{"compound": "Zr(NMe2)4 adsorbed on bare RuAl(110)", "system": "coverage 1.00 per nm², intact", "method": "r2SCAN+rVV10", "shortest Zr(adsorbate)-Al(surface) bond length [Å]": 3.12, "shortest N(adsorbate)-Ru(surface) bond length [Å]": 2.21, "shortest H(adsorbate)-Ru(surface) bond length [Å]": 2.02, "largest change in Zr-N bond length on adsorption [Å]": 0.130, "largest change in C-H bond length on adsorption [Å]": 0.038, "largest change in C-N bond length on adsorption [Å]": 0.024}